DFT results

* thiospinel manganese thiochromite: GGA-PBE (remark: not the ground state) formation energy -0.71 eV per atom